HSE03 gives a 2D form of Se1 Te3 Ti1 Zr1 (remark: doubtful: the k-points may have missed a band edge, or a crossing of bands) an EA of 4.8 eV.

PBE0@PBE predicts that the (11-20) surface of LaYO3 [P3m1] (5.7 Å film) has an EA of 0.9 eV.

SCAN predicts that a Hf dopant on a Sn site (HfSn) in a sheet of S6 Sn2 Ti1 (1 out of 6) (remark: doubtful: the cells may differ in a second way, such as a distortion that only some of them made, so their differences needn't come from the stated change) has an EA of 5.8 eV.

r2SCAN+D3(BJ) gives a 2D form of 3R-GaSe (2L) an EA of 3.6 eV. Measurements on GaSe (phase not stated) find an electron affinity of 3.35 eV.

HSE06 predicts that the (11-20) surface plane of Cd1 Pb1 Se1 Te1 [R3m] (8.7 Å thin film) has an EA of 3.2 eV.

PBE+D3(BJ) gives the (010) surface plane of Al1 As2 In2 P1 [Cm] (8.3 Å thin film) an EA of 3.9 eV.

WC gives the (11-20) surface of wurtzite CdSe [P63mc] (8.6 Å film) an EA of 4.3 eV. In the lab, CdSe (wurtzite, P63mc) shows an electron affinity of 4.95 eV (300 K).

PBEsol+D3(BJ) predicts that the (110) surface of Na2HF [P4/mmm] (7.0 Å film) has an EA of 0.7 eV.

PBE+D3(BJ) predicts that a 2D form of hexagonal GaTe [P6_3/mmc] (4L) has an EA of 4.2 eV.

PBE gives the (11-20) surface plane of Al1 Ga1 P1 Sb1 [R3m] (6.2 Å thin film) an EA of 4.9 eV.

vdW-DF-cx gives a sheet of TlAlBr4 [C2/m] (1 layer) an EA of 3.6 eV.

PBE+D3(BJ) gives a 2D form of S1 Se1 W1 [R3m] (number of layers: 1) (remark: doubtful) an EA of 3.2 eV.

HSE06@PBE predicts that the (0001) surface plane of rh-In2O3 (14.5 Å thin film) has an EA of 4.9 eV. In experiments on In2O3 (Ia-3), the electron affinity is 4.3 eV.

LDA predicts that the (10-10) surface plane of Mg1 Se2 Zn1 [P6_3mc] (3.6 Å thin film) has an EA of 3.9 eV.

PBE predicts that a (0001) thin film of O2 Si1 (approx. thickness 7 Å, S instead of the outermost O) has an EA of 4.4 eV.

PBEsol gives the (100) surface plane of Br1 Cl5 Cs2 Sn1 [I4mm] (7.4 Å thin film) an EA of 4.4 eV.